First-principles data

| Crystal | Symmetry | System | Method | Remark | Result |
|---|---|---|---|---|---|
| LiTiPdGa | F-43m | - | HSE06 | - | calculated smallest direct gap 1.672 eV; hole mass (harmonic mean over directions) 0.825 m_e |
| Mg2Cd2Se3Te | Cm | - | PBEsol | - | energy of formation -0.76 eV/atom |
| monoclinic Zn₂Hg₂Se₃Te | Cm, monoclinic | (001) biaxial strain, ε = -2.4% | Stillinger-Weber (force field) | - | energy relative to the unstrained cell 8.736 meV/atom; mean in-plane stress, positive in tension -2.224 GPa |
| cubic Mo₂NbHf | Fm3̄m, cubic | - | LDA | - | calculated band gap 0.00 eV |
| hexagonal In₂FeSi | P6₃/mmc, hexagonal | - | PBEsol | - | energy of formation 0.11 eV/atom |
| cubic CoMn | Pm3̄m, cubic | - | HSE06 | doubtful | volume 14.2 Å³/atom |
| tetragonal GaTiZr₄ | P4/mmm, tetragonal | - | PBEsol | - | density of states within about 0.2 eV of the Fermi level 1.102 states/eV per atom; shear modulus (Hill average) 35.00 GPa; Young's modulus (Hill average) 94.60 GPa; elastic constant C11 158.5 GPa; elastic constant C12 63.68 GPa; elastic constant C13 94.14 GPa |
| BaAs3 | C2/m | +1.6% biaxial strain in the (001) plane | HSE06 | doubtful | calculated band gap 0.29 eV |
| tetragonal Al₄PAsSb₂ | P4̄m2, tetragonal | - | HISS+SOC | - | calculated smallest direct gap 1.376 eV; hole mass (harmonic mean over directions) 0.237 m_e |
| orthorhombic Ba₂Se₂S | Cmc2₁, orthorhombic | - | PBEsol | - | mean electronic relative permittivity 7.581; long-wavelength refractive index (mean over directions) 2.753 |
| hexagonal SnOsZr | P6̄2m, hexagonal | - | HSE06 | - | calculated band gap 0.00 eV |
| trigonal GeSn₂C₃ | P3m1, trigonal | - | HSE06 | - | calculated band gap 2.07 eV |
| rhombohedral GaIn₃Se₄ | R3m, rhombohedral | uniaxially strained by +1.6% along [112̄0] | r2SCAN+D3(BJ) | - | volume 28.5 Å³/atom |
| trigonal InSrCsI₆ | P312, trigonal | - | optB88-vdW | doubtful: it relaxed to a cell whose proportions differ from the given one's by over 8% | calculated band gap 1.49 eV |
| tetragonal Al₂Ru₄NbTi | P4/mmm, tetragonal | - | LAK | - | calculated band gap 0.00 eV |
| tetragonal AlNi₂Pt | I4̄m2, tetragonal | - | AM05 | - | net moment 0.05 μB/atom |